When the (010) surface of CdZn2Te3 (Imm2) (19.7 Å film) is calculated with PBEsol, the γ_surf is 0.32 J m⁻².
When the (101) surface of Ge1 Mo1 Si1 (P4/nmm) (12.4 Å thick layer) is calculated with PBEsol, the γ_surf is 2.23 J m⁻².
We ran LDA on the (10-10) surface of Ag1 Al5 (P-3m1) (7.4 Å thick layer) (remark: doubtful: it includes the strain energy of another functional's geometry) and found that its γ_surf is 1.02 J m⁻².
When the (100) surface of Hf2 Mg3 N6 Ti1 (C2/m) (19.8 Å thick layer) is calculated with r2SCAN+D3(BJ)+SOC (remark: doubtful: it includes the strain energy of another functional's geometry), the γ_surf is 1.57 J m⁻².
When the (110) surface of Hf5 Te4 (I4/m) (7.5 Å thick layer) is calculated with PET-MAD-S 1.6 (machine-learned potential), the γ_surf is 0.56 J m⁻².
We ran r2SCAN+rVV10 on the (110) surface of Mg3PdAu (Cmcm) (9.0 Å film) (remark: doubtful: it includes the strain energy of another functional's geometry) and found that its γ_surf is 1.29 J m⁻².
We ran r2SCAN on the (11-20) surface of Ag1 Ir2 Mg6 (P-3m1) (4.5 Å thick layer) and found that its γ_surf is 0.91 J m⁻².
We ran PBEsol on the (100) surface of Al2 Mg1 Pt5 (I4/mmm) (8.0 Å thick layer) and found that its γ_surf is 1.87 J m⁻².
We ran HSE06 on the (110) surface of Hf4 N4 V1 (I4/m) (14.6 Å thick layer) (remark: doubtful: it includes the strain energy of another functional's geometry) and found that its γ_surf is 2.85 J m⁻².
We ran r2SCAN+D3(BJ)-ATM on the (100) surface of V1 W1 (Cmmm) (4.6 Å thick layer) (remark: doubtful: it includes the strain energy of another functional's geometry) and found that its γ_surf is 4.11 J m⁻².
We ran MACE-MPA-0 (machine-learned potential) on the (001) surface of Al2 Ge2 O7 (C2/c) (9.1 Å thick layer) and found that its γ_surf is 1.07 J m⁻².
When the (101) surface of Ba1 Mg1 (P4/mmm) (12.1 Å thick layer) is calculated with PET-OMat-S (machine-learned potential), the γ_surf is 0.30 J m⁻².